Computed values

| Crystal | Symmetry | System | Method | Magnetization M [μB per atom] |
|---|---|---|---|---|
| plutonium trichloride (0001) | P63/m, #176 | 6.2-Å-thick slab | LDA+U+SOC | 1.14 |